Computed values

TM predicts that PdAuBi₆ in R-3 has a DOS near E_F (about ±0.4 eV) of 0.502 states/eV per atom.
PBEsol gives MgZrCo in Cmcm a DOS near E_F (about ±0.4 eV) of 0.750 states/eV per atom.
r²SCAN gives Sr_Ba in BaPd₅ in P6/mmm (1 in every 6 substituted) a DOS near E_F (about ±0.4 eV) of 0.826 states/eV per atom.
LDA predicts that neutral V_Ta in TaPtS₂Se₂ in P3m1 (supercell size: 24 atoms) has a DOS near E_F (about ±0.4 eV) of 0.330 states/eV per atom.
r²SCAN gives neutral V_P (site 1 of 2) in Y₄P₃Se in I4/mmm (supercell size: 32 atoms) a DOS near E_F (about ±0.4 eV) of 0.250 states/eV per atom.
AM05 predicts that HfWTi₃C₅ in R3m has a DOS near E_F (about ±0.4 eV) of 0.259 states/eV per atom.
MGGAC predicts that ZrTiAu₆ in C2/m has a DOS near E_F (about ±0.4 eV) of 0.612 states/eV per atom.
HSE06 predicts that Fe_Cu in infinite-layer SrCuO₂ (1 in every 8 substituted) (remark: doubtful: the cells may be in different spin or electronic states, so their differences needn't come from the stated change) has a DOS near E_F (about ±0.4 eV) of 0.021 states/eV per atom.
AM05 predicts that a neutral Ru-on-Mn antisite (site 2 of 4) in NbMn8Ru3 in P3m1 (36-atom cell) has a DOS near E_F (about ±0.4 eV) of 1.160 states/eV per atom.
PBEsol gives a neutral Nb vacancy in TaNbRu4Rh2 in Pmm2 (32-atom cell) a DOS near E_F (about ±0.4 eV) of 1.045 states/eV per atom.
PBEsol gives neutral Snᵢ in AgAuSn in F-43m (supercell size: 24 atoms) a DOS near E_F (about ±0.4 eV) of 0.337 states/eV per atom.
HSE06 gives WAl3 in Fmmm a DOS near E_F (about ±0.4 eV) of 0.543 states/eV per atom.
OFR2 gives neutral Ge_Fe (site 2 of 2) in Fe₆AlGe in P-6m2 (supercell size: 24 atoms) a DOS near E_F (about ±0.4 eV) of 0.692 states/eV per atom, a spin polarisation near the Fermi level of -28.25 %, a net spin magnetization integrated over the cell of 37.74 μB and a max. atomic spin moment m_s of 2.332 μB.
r²SCAN gives RhPtSi in F-43m a DOS near E_F (about ±0.4 eV) of 0.314 states/eV per atom.
optB86b-vdW predicts that Zr5Ag in P4/mmm has a DOS near E_F (about ±0.4 eV) of 1.117 states/eV per atom.
HSE06 gives Zr5TaCoGa2 in Ama2 (far pair) a DOS near E_F (about ±0.4 eV) of 0.756 states/eV per atom.